## tetragonal Mg3SnSe4 (magnesium tin selenide) (I-42m)
r2SCAN+rVV10 results
computed minimum direct energy gap: 1.96 eV
bandgap calculated with spin–orbit coupling (SOC): 1.19 eV